| compound | space group | method | net moment [μB/atom] |
|---|---|---|---|
| monoclinic Nb<sub>5</sub>Se<sub>2</sub>S<sub>2</sub> | No. 12 | r²SCAN+rVV10 | 0.00 |
| orthorhombic ordered Mg<sub>0.5</sub>Hg<sub>0.5</sub>F<sub>2</sub> | No. 36 | r²SCAN+rVV10 | 0.00 |